| crystal | symmetry | case | functional | result |
|---|---|---|---|---|
| CaAg6Ga2 | P4/mmm, #123 | - | HSE06 hybrid DFT | bulk modulus 72 GPa |
| In2AlGaS4 | C2, #5 | 4 GPa | r2SCAN meta-GGA | cell volume per atom 21.5 Å³ per atom |